Compound & Space group & System & Method & Result \\
\hline
ScAgCd$_{2}$ & Fm-3m & - & PBEsol & lowest optical phonon at the zone centre (negative if imaginary) 111.4 cm⁻¹ \\
C$_{10}$H$_{4}$Br$_{2}$N$_{4}$S$_{4}$ & P2$_{1}$/c & pressure: 2 GPa & rVV10 & lowest optical phonon at the zone centre (negative if imaginary) 37.18 cm⁻¹ \\
Y$_{3}$Pd$_{2}$Hg$_{4}$ & C2/m & - & PET-OMAD-S (machine-learned potential) & lowest optical phonon at the zone centre (negative if imaginary) 26.24 cm⁻¹ \\
carbon dioxide & P4$_{2}$/mnm & pressure: 6 GPa & LDA & lowest optical phonon at the zone centre (negative if imaginary) 178.0 cm⁻¹ \\
PdCuSbSeS & Cmc2$_{1}$ & - & SevenNet-0 (machine-learned potential) & lowest optical phonon at the zone centre (negative if imaginary) 41.23 cm⁻¹ \\
ordered Hf$_{0.5}$Ti$_{1.5}$BiP & P3m1 & - & PET-MAD-S 1.6 (machine-learned potential) & lowest optical phonon at the zone centre (negative if imaginary) 72.99 cm⁻¹ \\
Zr2PdCu3Al2 & P3m1 & - & EAM (force field) & lowest optical phonon at the zone centre (negative if imaginary) 80.00 cm⁻¹ \\
BaMg$_{2}$Si$_{2}$O$_{7}$ & C2/c & biaxially strained by +4.5% in the (001) plane, cell otherwise fixed & r2SCAN & lowest optical phonon at the zone centre (negative if imaginary) 28.42 cm⁻¹ \\
TaPd$_{6}$Bi & P4/mmm & - & SevenNet-0 (machine-learned potential) & lowest optical phonon at the zone centre (negative if imaginary) 43.43 cm⁻¹ \\
CsMg$_{3}$ZnSbAs$_{2}$ & Pmm2 & - & PET-OMat-S (machine-learned potential) & lowest optical phonon at the zone centre (negative if imaginary) 26.25 cm⁻¹ \\
C18H10Cl2N2O4 & P21/c & at 6 GPa & PET-MAD-S 1.6+D3(BJ) (machine-learned potential) & lowest optical phonon at the zone centre (negative if imaginary) 60.32 cm⁻¹ \\
Ti$_{2}$GaN & R-3m & - & PBEsol & lowest optical phonon at the zone centre (negative if imaginary) 133.1 cm⁻¹ \\
KGaSe$_{2}$ & I-42d & - & PBEsol & lowest optical phonon at the zone centre (negative if imaginary) 44.61 cm⁻¹ \\
CdZn3S2Se2 & Pmm2 & - & Stillinger-Weber (force field) & lowest optical phonon at the zone centre (negative if imaginary) 63.39 cm⁻¹ \\
Ta$_{3}$Cr$_{2}$ & I4/mmm & - & SevenNet-l3i5 (machine-learned potential) & lowest optical phonon at the zone centre (negative if imaginary) 60.24 cm⁻¹ \\
ordered Si$_{0.5}$Ge$_{0.5}$ & P-6m2 & -0.75% (10-10) biaxial strain & PET-MAD-S 1.6 (machine-learned potential) & lowest optical phonon at the zone centre (negative if imaginary) 65.13 cm⁻¹ \\
C$_{10}$H$_{6}$B$_{2}$F$_{4}$N$_{4}$ & C2/m & pressure: 2 GPa & rVV10 & lowest optical phonon at the zone centre (negative if imaginary) 81.21 cm⁻¹ \\
Cd4ZnSTe4 & R3m & - & Stillinger-Weber (force field) & lowest optical phonon at the zone centre (negative if imaginary) 31.39 cm⁻¹ \\
KBaSb & F-43m & - & SOGGA & lowest optical phonon at the zone centre (negative if imaginary) 94.10 cm⁻¹; birefringence (extraordinary less ordinary index) 0.000 \\
dibarium pyrophosphate & C2/m & - & MACE-MPA-0 (machine-learned potential) & lowest optical phonon at the zone centre (negative if imaginary) -44.06 cm⁻¹ \\
LiHg$_{2}$TlS$_{4}$ & I-42m & - & r2SCAN & lowest optical phonon at the zone centre (negative if imaginary) 30.75 cm⁻¹ \\
NbWMo6 & P4/mmm & - & PET-OMat-S (machine-learned potential) & lowest optical phonon at the zone centre (negative if imaginary) 130.4 cm⁻¹ \\
BaGaGeF & P4/nmm & - & PET-MAD-S 1.6 (machine-learned potential) & lowest optical phonon at the zone centre (negative if imaginary) 54.32 cm⁻¹ \\
Fe6PtNi & Fm-3m & - & PBEsol & lowest optical phonon at the zone centre (negative if imaginary) 110.7 cm⁻¹ \\